Computed values

[r²SCAN] (010)-oriented Mg₈Au₃Sn₂ surface (space group Cmmm, orthorhombic), film thickness 6.8 Å: mean distance to the nearest neighbour = 2.786 Å, distance between the film's outermost nuclei = 6.788 Å, shortest distance between two atoms = 2.754 Å
[r²SCAN] Sc₃RuCo₂Sn₃ (space group P-62m, hexagonal): density of states within about 0.2 eV of the Fermi level = 0.693 states/eV per atom, spin polarisation near the Fermi level = -26.58 %
[HSE06] YPd₂Al₃ (space group P6/mmm, hexagonal): density of states within about 0.4 eV of the Fermi level = 0.342 states/eV per atom
[LDA] CaLaNi₄In₂ (space group Pmm2, orthorhombic), neutral La-on-In antisite (site 1 of 2), 32-atom supercell, referenced to the pure elements (remark: doubtful: it includes the strain energy of another functional's geometry): formation energy = 0.7 eV
[MACE-MPA-0 (machine-learned potential)] Zr₄Fe₃RuCo₁₆ (space group P-43m, cubic): shear modulus (Hill average) = 66.27 GPa, Young's modulus (Hill average) = 177.7 GPa, highest zone-centre vibration of the computed cell = 319.9 cm⁻¹, energy of mixing from ZrFeCo4 and ZrRuCo4 in the F-43m structure = 5.526 meV/atom, Poisson's ratio (Hill average) = 0.341, longitudinal speed of sound in a polycrystal = 5.713 km/s
[vdW-DF3-opt2] CaMo6S8 (space group R-3): density of states within about 0.4 eV of the Fermi level = 0.541 states/eV per atom
[PBEsol] (101)-oriented PrAgSb₂ surface (space group P4/nmm, tetragonal), film thickness 8.0 Å: density of states within about 0.2 eV of the Fermi level = 2.041 states/eV per atom, spin polarisation near the Fermi level = 83.90 %, largest spin moment on one atom = 2.179 μB
[r2SCAN+SOC] Pd₂P (space group Fm-3m, cubic): density of states within about 0.4 eV of the Fermi level = 0.643 states/eV per atom
[HISS] Pd₂CuAl (space group I4/mmm, tetragonal), substitutional Fe on the Pd site, 25% Fe doping: density of states within about 0.4 eV of the Fermi level = 0.240 states/eV per atom, spin polarisation near the Fermi level = 7.15 %, net spin moment of the cell = 2.922 μB, largest spin moment on one atom = 3.085 μB
[PET-MAD-S 1.6 (machine-learned potential)] Y₂Cu₃AlGa (space group Cm, monoclinic): formation energy = -0.4 eV per atom
[r²SCAN] Sc₃Ir₂Cu (space group Cmmm, orthorhombic), neutral vacancy on the Ir sublattice, 24-atom supercell, referenced to the pure elements: formation energy = 2.3 eV
[HSEsol] (11-20)-oriented BaCa₂Br₆ surface (space group P-31m, trigonal), film thickness 3.7 Å: calculated band gap = 5.3 eV
[HSE12s] La₅Ir₂O₁₂ (space group C2/m, monoclinic), substitutional Ru on the Ir site, 1 out of 4: density of states within about 0.4 eV of the Fermi level = 0.001 states/eV per atom, net spin moment of the cell = 1 μB, largest spin moment on one atom = 1.330 μB
[HSE06+D3(BJ)] Nb₂WSe₆ (space group C2/m, monoclinic) (remark: doubtful: it includes the strain energy of another functional's geometry): formation energy = -0.7 eV per atom
[HSE06] Ba2Ag2SeTeF2 (space group P4mm), S substituting for Se, 1 in 4 (remark: doubtful: it includes the strain energy of another functional's geometry): substitution energy = 0.2 eV
[HSE06+D3(BJ)] Sn₂GeS₂Se₄ (space group C2/m, monoclinic), substitutional Bi on the Sn site, 1 out of 6 (remark: doubtful): net spin moment of the cell = 0.000 μB, largest spin moment on one atom = 0.000 μB
[PBEsol] (110)-oriented Ni₂AgSi surface (space group P4/mmm, tetragonal), film thickness 9.7 Å: density of states within about 0.2 eV of the Fermi level = 0.412 states/eV per atom
[PBEsol] Zr2Si (space group I4/mcm), Li substituting for Zr, 1 in 16: density of states within about 0.4 eV of the Fermi level = 0.687 states/eV per atom
[HISS] La2Cu3ZnAl4 (space group P-4m2): density of states within about 0.4 eV of the Fermi level = 0.435 states/eV per atom
[HSE06] Hf₂NiSi₂ (space group P4/mbm, tetragonal): volume = 16 Å³ per atom
[vdW-DF3-opt1] (110)-oriented MgZr surface (space group P4/nmm, tetragonal), film thickness 10.8 Å (remark: doubtful: it includes the strain energy of another functional's geometry): surface energy = 1.4 J/m²
[PBEsol] Sc₃BiS₆ (space group P2₁/m, monoclinic): formation energy = -1.5 eV per atom
[HSE06] Pb₇S₃Se₄ (space group C2/m, monoclinic), neutral Se-on-S antisite (site 2 of 2), 28-atom supercell, referenced to the pure elements (remark: doubtful: it includes the strain energy of another functional's geometry): formation energy = -0.1 eV
[r²SCAN] Cr (space group Pm-3n, cubic), substitutional Lu dopant (14-fold site), 12.5% Lu doping (remark: doubtful): change in volume per atom = 11.77 %